First-principles data

Compound	Space group	Functional	Remark	Excess enthalpy over a mechanical mixture of C2/m Ba2Ni2As2N and C2/m Ba2Mn2As2N [meV/atom]
Ba4Mn3NiAs4N2	P1	MACE-MPA-0 (machine-learned potential)	doubtful: the cell and its end members may not have kept one structure	-27.00